Simulation summary

1. hexagonal Hf(10-11)/cubic CdSe(110) stack: r2SCAN+rVV10 with HSE06 band edges (remark: this method failed a lab check: a barrier's change between two metals on one substrate) n-SBH -0.42 eV, p-SBH 1.81 eV
2. TaGe2 on AlP(001): r2SCAN with HSE06 band edges (remark: this method failed a lab check: a barrier's change between two contacts on one III–V crystal; this method failed a lab check: a barrier's change between two nitrides or other such compounds on Si or Ge) n-SBH 0.58 eV, p-SBH 1.68 eV
3. LaZn5 on ZnO(0001): r2SCAN with HSE06 band edges (remark: this method failed its lab check) n-SBH -0.55 eV, p-SBH 3.05 eV
4. Ni(001)/Y₂O₃(110): r2SCAN+rVV10 with HSE06 band edges n-SBH 2.26 eV
5. α-FeSi2 on O-terminated diamond(001): r2SCAN with HSE06 band edges (remark: this method failed its lab check) n-SBH 3.58 eV, p-SBH 1.72 eV
6. Pt3Ga on ZnO(0001): r2SCAN with HSE06 band edges (remark: this method failed its lab check) n-SBH 0.37 eV, p-SBH 2.13 eV
7. Lu₃Si₅ on GaSb(001): r2SCAN with HSE06 band edges (remark: this method failed a lab check: a barrier's change between two contacts on one III–V crystal; this method failed a lab check: a barrier's change between two nitrides or other such compounds on Si or Ge) n-SBH 0.24 eV, p-SBH 0.30 eV
8. L10 NbIr(100)/post-perovskite CaPtO₃(010) stack: r2SCAN+rVV10 with HSE06 band edges (remark: this method failed a lab check: a barrier's change between two metals on one substrate) n-SBH 0.59 eV, p-SBH 2.52 eV
9. Td-WTe₂(001)/cubic GaP(110) stack: r2SCAN+rVV10 with HSE06 band edges (remark: this method failed a lab check: a barrier's change between two metals on one substrate) n-SBH 0.95 eV, p-SBH 1.27 eV
10. ZrBi on AlN(0001): r2SCAN with HSE06 band edges (remark: this method failed its lab check) n-SBH 2.15 eV, p-SBH 3.46 eV
11. NiSi₂ on H-terminated diamond(111): r2SCAN with HSE06 band edges (remark: this method failed its lab check) n-SBH 4.81 eV, p-SBH 0.49 eV
12. AlGaO₃ in contact with Ge: r2SCAN with hybrid band edges (remark: a learned potential made the glass; this method failed its lab check) conduction band lineup (insulator measured from the semiconductor) 1.301 eV, valence band lineup (semiconductor measured from the insulator) 3.907 eV